Calculated properties

Calculations on one CO2 molecule in amorphous SiO2 of ordinary density, built by bond switching (at one cell's bottleneck, in a ring of 7 Si and 7 O atoms, centred 2.5 Å from the nearest atom of the undisturbed glass, closest contact O to O 2.49 Å, at the transition state) with r2SCAN+rVV10 (remark: the glass is a bond-switching model) yield a 7th highest harmonic normal-mode frequency of the gas species with the glass network fixed of 180 cm⁻¹ and a 8th highest harmonic normal-mode frequency of the gas species with the glass network fixed of 140 cm⁻¹.

With r2SCAN+rVV10, we obtain for one Ar atom in porous organosilicate glass (SiCOH) with two methyl groups to three Si (modelled as Si27C18O45H54) (at one cell's bottleneck, centred 3.16 Å from the nearest atom of the undisturbed glass, closest contact Ar to H 3.19 Å, at the transition state) (remark: the glass is a bond-switching model; the top is approximate, as no saddle converged) a highest harmonic eigenfrequency of the guest with the glass immobilised of 30 cm⁻¹ and a 2nd highest harmonic frequency from the guest-only partial Hessian of 20 cm⁻¹.